With DFT (PBE), we obtain for Pb substituting for Al (site 1 of 3) in InGa2Al3N6 in P3m1 (1 in 9) (remark: doubtful: it includes the strain energy of another functional's geometry) a substitution energy of 5.3 eV. With DFT (PBEsol), we obtain for a selenium substitutional on phosphorus (site 2 of 2) in trigonal Ti2P in P31m, #157 (site fraction 1/9) a substitution energy of 0.9 eV. Calculations on an arsenic substitutional on tellurium (next to 3 Ge and 3 Sn) in trigonal Sn2GeSeTe2 in P3m1, #156 (site fraction 1/8) with DFT (PBE) (remark: doubtful: it includes the strain energy of another functional's geometry) yield a substitution energy of 0.6 eV. With r2SCAN meta-GGA, we obtain for an arsenic substitutional on silicon in Ti3C2Si MAX phase (site fraction 1/8) a substitution energy of -0.4 eV. Calculations on a nickel substitutional on silicon in tetragonal LaRu2Si2 in I4/mmm, #139 (site fraction 1/10) with DFT (PBE) (remark: doubtful: it includes the strain energy of another functional's geometry) yield a substitution energy of 2.6 eV. Calculations on a nitrogen substitutional on oxygen in C-type gadolinium oxide (site fraction 1/24) with SevenNet-0+D3(BJ) (machine-learned potential) yield a substitution energy of 4.8 eV. With PBEsol+D3(BJ), we obtain for a mercury substitutional on lithium in tetragonal LiF (lithium fluoride) in I4/mmm, #139 (+0.5% biaxial strain in the (001) plane, 1/16 doping) (remark: doubtful: it includes the strain energy of another functional's geometry) a substitution energy of 7.4 eV. Calculations on Bi substituting for Ti in Mg2TiGeO6 in R3 (1 in 4) with DFT-LDA (remark: doubtful) yield a substitution energy of 7.7 eV. With PBE+D3(BJ), we obtain for S substituting for I (site 3 of 4) in AgInI4 in P-3m1 (1 in 24) a substitution energy of 0.2 eV. With r2SCAN meta-GGA, we obtain for a phosphorus substitutional on nitrogen in w-boron nitride (site fraction 1/18) (remark: doubtful: it includes the strain energy of another functional's geometry) a substitution energy of 6.8 eV. Calculations on a tungsten substitutional on molybdenum in hexagonal KMo3S3 in P63/m, #176 (site fraction 1/12) with DFT (PBEsol) yield a substitution energy of 0.5 eV. Calculations on a bismuth substitutional on zirconium in tetragonal Zr2TiN3 in I4/mmm, #139 (site fraction 1/10) with DFT (PBE) yield a substitution energy of 7.5 eV. Calculations on a tungsten substitutional on scandium in hexagonal ScCd3 in P63/mmc, #194 (site fraction 1/6) with DFT (PBEsol) yield a substitution energy of 3.5 eV. With MACE-MPA-0+D3(BJ) (machine-learned potential), we obtain for Sn substituting for P in Pd3P2S8 in P-3m1 (1 in 4) a substitution energy of 0.5 eV. Calculations on Sn substituting for Al (site 2 of 4) in InAl2Sb3 in P1 (1 in 8) with PW91 (remark: doubtful: it includes the strain energy of another functional's geometry) yield a substitution energy of 0.9 eV. Calculations on Ni substituting for Pt in L12 PtAu3 in Pm-3m (1 in 8) with PET-OMat-S (machine-learned potential) yield a substitution energy of 0.3 eV. With PBE+D3(BJ), we obtain for a vanadium substitutional on tungsten (next to 6 Se) in hexagonal WSSe in P-6m2, #187 (site fraction 1/12) a substitution energy of -0.3 eV. Calculations on a tin substitutional on gallium (site 3 of 3) in trigonal GaAlAs2 in P3m1, #156 (site fraction 1/9) with SevenNet-l3i5 (machine-learned potential) yield a substitution energy of 0.7 eV. With DFT-LDA, we obtain for an indium substitutional on lead (site 3 of 3) in monoclinic Pb5SnSe6 in P2/m, #10 (site fraction 1/10) a substitution energy of 0.3 eV. Calculations on P substituting for As (site 1 of 4) in NbMo3As4 in Pm (under -1% of biaxial strain in the (001) plane (on the ordered crystal's own axes), 1 in 16) with PET-MAD-S 1.6 (machine-learned potential) yield a substitution energy of -0.7 eV. Calculations on In substituting for Zn in HgZnS2 in P3m1 (1 in 9) with DFT (PBE) yield a substitution energy of 0.9 eV. With DFT (PBEsol), we obtain for a bismuth substitutional on sulfur in rhombohedral Pb2SSe in R-3m, #166 (site fraction 1/7) (remark: doubtful) a substitution energy of 2.2 eV. With DFT (PBE), we obtain for Re substituting for Mo (site 1 of 3) in WMo3S5Se3 in Cm (1 in 6) (remark: doubtful: it includes the strain energy of another functional's geometry) a substitution energy of 1.8 eV. Calculations on a tin substitutional on arsenic (next to 6 Zr) in hexagonal ZrTiAs2 in P-6m2, #187 (site fraction 1/16) with PET-OMAD-S (machine-learned potential) yield a substitution energy of 1.6 eV.